Computed values

1T-TiSe2 by DFT (PBEsol) → density of states within about 0.4 eV of the Fermi level 0.386 states/eV per atom
TiSnS3Se in Pm, sheet, 1 layer by HISS (remark: doubtful: the step to a band edge, which was taken from another method's bands, may not hold here) → calculated band gap 1.50 eV
monoclinic Cu2CdSiS3Se in Cm by PET-OMat-S (machine-learned potential) → volume 20.3 Å³ per atom
orthorhombic Gd3Ni3AlGa2 in Amm2 by DFT (r2SCAN) → calculated band gap 0.00 eV
YSeF in P63/mmc, (11-20) surface, 3.9 Å film by r2SCAN+SOC → electron affinity 4.84 eV
rhombohedral In4SnSe8 in R3m, phosphorus substitutional on selenium (next to 3 In), on 1 of 16 sublattice sites by DFT (PBEsol) → substitution energy 2.19 eV
hexagonal MoIr3 in P6_3/mmc, yttrium substitutional on molybdenum, on 1 of 6 sublattice sites by DFT (r2SCAN) → lattice constant a 5.536 Å, lattice constant c 4.429 Å, mean distance from the doped site to its 12 nearest neighbours 2.817 Å, change in volume per atom 2.153 %
monoclinic ScTaS4 in P2/m, ultrathin sheet, thickness 1 layer by rev-vdW-DF2 → formation energy -1.39 eV per atom
Sr3TiO5 in I4/mcm by r2SCAN+D3(BJ) → calculated widest gap near the Fermi level 3.445 eV, calculated gap between filled and empty levels 3.445 eV
BaBiBS4 in P-1, Zn substituting for B, 1 in 6 by optB88-vdW (remark: doubtful: it includes the strain energy of another functional's geometry) → substitution energy 1.66 eV
tetragonal YSc2GaN in P4/mmm, neutral oxygen at an interstitial site, relative to the pure elements, supercell of 30 atoms by hybrid DFT (HSE06) (remark: doubtful: it includes the strain energy of another functional's geometry) → formation energy -4.18 eV
V2MnSn5Si in C2 by DFT (PBEsol) → mean distance from Si to its 10 nearest neighbours 2.850 Å, mean distance from Sn to its 10 nearest neighbours 2.916 Å